Computed values

[B3LYP-D4/C-PCM with no outer waters] aqueous [Cu(C4H4O5)(H2O)3]⁻, roughly seesaw, singlet, ligand bound by 1 carboxyl O, protonated at alcohol O; ligand, in any protonation state: L-malate: bond distance between the copper centre and the carboxyl O donor atom = 1.968 Å, shortest Cu–Ow bond distance = 2.018 Å, maximum Cu–O distance to coordinated water = 2.458 Å